DFT results

crystal & symmetry & system & theory & result \\
\hline
SnOSe & P2_13, cubic & - & DFT (PBEsol) & lowest q = 0 optical phonon frequency ν_opt (minus sign if imaginary) 87.42 cm-1 \\
TaBiSn2O6 & Amm2, orthorhombic & - & MACE-MPA-0 (machine-learned potential) & lowest q = 0 optical phonon frequency ν_opt (minus sign if imaginary) 47.61 cm-1 \\
VScMg2O6 & Cc, monoclinic & - & PET-OMat-S (machine-learned potential) & lowest q = 0 optical phonon frequency ν_opt (minus sign if imaginary) 83.06 cm-1 \\
CoNiSi4 & P4/mmm & - & DFT (PBE) & lowest q = 0 optical phonon frequency ν_opt (minus sign if imaginary) 172.1 cm-1 \\
GeBiSbTe4 & I-4m2, tetragonal & - & MACE-MPA-0 (machine-learned potential) & lowest q = 0 optical phonon frequency ν_opt (minus sign if imaginary) -93.24 cm-1 \\
Ge3Si & P6_3mc, hexagonal & - & DFT (PBE) & lowest q = 0 optical phonon frequency ν_opt (minus sign if imaginary) 44.25 cm-1 \\
AlGaPAs & Pmm2, orthorhombic & -0.5% biaxial strain parallel to (001) & DFT (PBEsol) & lowest q = 0 optical phonon frequency ν_opt (minus sign if imaginary) 59.71 cm-1; ⟨ε_∞⟩ 10.46; polarization-averaged long-wavelength refractive index 3.233 \\
Al2CuAgS4 & I-4, tetragonal & - & DFT (PBE) & lowest q = 0 optical phonon frequency ν_opt (minus sign if imaginary) 51.86 cm-1 \\
LaYO3 (lanthanum yttrium oxide) & P3m1, trigonal & under uniaxial strain of -1.2% in the [1-100] direction & DFT (PBE) & lowest q = 0 optical phonon frequency ν_opt (minus sign if imaginary) 112.0 cm-1; ⟨ε_∞⟩ 4.605; polarization-averaged long-wavelength refractive index 2.146 \\
Ba2SbI & P4/mmm, tetragonal & +2.4% biaxial strain parallel to (001) & revPBE+D3(BJ) & lowest q = 0 optical phonon frequency ν_opt (minus sign if imaginary) 32.80 cm-1 \\
Si3C & R3m & -1% uniaxial strain along [0001] & Tersoff (force field) & lowest q = 0 optical phonon frequency ν_opt (minus sign if imaginary) 232.3 cm-1 \\
GaInSc2S6 & R3, rhombohedral & - & vdW-DF-cx & lowest q = 0 optical phonon frequency ν_opt (minus sign if imaginary) 71.31 cm-1 \\
Ga3InSb4 & R3m, rhombohedral & 4 GPa & PET-OMat-S (machine-learned potential) & lowest q = 0 optical phonon frequency ν_opt (minus sign if imaginary) 24.68 cm-1 \\
Al2Ru & I4/mmm, tetragonal & - & DFT (r2SCAN) & lowest q = 0 optical phonon frequency ν_opt (minus sign if imaginary) 259.3 cm-1 \\
wurtzite indium(III) arsenide & - & - & PBEsol+D3(BJ) & lowest q = 0 optical phonon frequency ν_opt (minus sign if imaginary) 35.01 cm-1 \\
Zn2MgSe3 & Imm2, orthorhombic & - & DFT (PBEsol) & lowest q = 0 optical phonon frequency ν_opt (minus sign if imaginary) 63.14 cm-1; ⟨ε_∞⟩ 6.346; polarization-averaged long-wavelength refractive index 2.519 \\